Calculated properties

crystal, space group, case, method, remark, result
Cs2H2FBr3, Fmm2, -, r2SCAN, -, calculated lowest direct band-gap energy E_dir 4.679 eV
KPN2, Fd-3m, on the lattice of RbPN2, HSE06, -, calculated lowest direct band-gap energy E_dir 3.770 eV
HgBe3Te4, P-43m, "+3% biaxial strain in the (110) plane, other dimensions held", B3PW91, -, calculated band gap 2.05 eV
NiPdTe4, P2/m, +2.25% shear strain between [001] and [010], r2SCAN+D3(BJ), -, "near-Fermi-level density of states (DOS, window half-width ≈ 0.2 eV) 0.462 states/eV per atom; energy difference ΔE with respect to the unstrained lattice 1.553 meV/atom; τ 0.994 GPa"
In2Se5, I4/m, -, PET-OMAD-S (machine-learned potential), -, V/N 26.5 Å³/atom
SnGe3Si6, Imm2, +1.5% biaxial strain in the (100) plane, PBEsol, -, energy difference ΔE with respect to the unstrained lattice 5.119 meV/atom; mean in-plane stress σ_∥ (positive = tensile) 2.435 GPa
gallium antimonate (GaSbO4), P2/c, -, PBEsol, -, compression modulus 195 GPa
In2Ir2Sr, I4/mmm, -, PBEsol, -, "ρλ perpendicular to the c-axis 19.30 10⁻¹⁶ Ω m²; c-axis resistivity scaling figure of merit (ρ_0λ) 13.82 10⁻¹⁶ Ω m²; VRH Poisson's ratio 0.367; longitudinal acoustic velocity (polycrystalline average) 3.784 km/s; speed of sound (shear waves, polycrystal) 1.736 km/s; elastic-constant Debye temperature T_D 207.8 K"
CuRuScMg, F-43m, -, BEEF-vdW, -, E_f -0.26 eV/atom
AlInMgO4, Imma, -, PBEsol, -, compression modulus 159 GPa
LiCsS, P-6m2, on the lattice of CsLiSe, HSE12, -, calculated band gap 3.52 eV
Sn3S2Se4, P3m1, -0.5% uniaxial strain along [0001], r2SCAN-L, -, calculated band gap 0.89 eV
ThNa2Sb2, P-3m1, -, PBEsol, -, G_H 20.15 GPa; Hill-averaged Young's modulus 51.19 GPa; c11 70.28 GPa; c12 24.52 GPa; c13 25.06 GPa
Al5Ta3, Cmmm, -, GAM, -, elastic-constant Debye temperature T_D 408.1 K
ZnRh3Sr2, R-3m, -, PBEsol, -, "near-Fermi-level density of states (DOS, window half-width ≈ 0.4 eV) 0.899 states/eV per atom"
Ca2La4CoNi3, Cm, +1% biaxial strain in the (001) plane, PBEsol, without LO-TO splitting, highest Γ-point phonon frequency 166 1/cm
TiLaN2, R-3m, -, HSE06, -, E_f -1.42 eV/atom
Al2B4As5P, Cm, -, MS-PBEl, doubtful: it includes the strain energy of another functional's geometry, mixing enthalpy with respect to P3m1 AlB2As3 and P3m1 AlB2P3 14.56 meV/atom
Sr4Te2Br3Cl, Cm, -, HSE06+D3(BJ), doubtful, hole eff. mass (directional harmonic avg.) 0.719 m_e
TiNb2C2, R-3m, -, PBEsol, -, electrical resistivity at 300 K 25.1 μΩ cm
SnCaS2, P4/mmm, "+3% biaxial strain in the (001) plane, other dimensions held", PBEsol, -, energy difference ΔE with respect to the unstrained lattice 18.62 meV/atom; mean in-plane stress σ_∥ (positive = tensile) 4.053 GPa
YTi2Al4, I4/mmm, -, MACE-MPA-0 (machine-learned potential), -, E_f -0.44 eV/atom
GaCsAsH, P3m1, -, r2SCAN, -, V/N 24.6 Å³/atom
K2Ca2SbBi, P4mm, -, HISS+SOC, -, "c33 31.51 GPa; c44 6.33 GPa; VRH Poisson's ratio 0.278; longitudinal acoustic velocity (polycrystalline average) 3.068 km/s; speed of sound (shear waves, polycrystal) 1.701 km/s; elastic-constant Debye temperature T_D 164.6 K"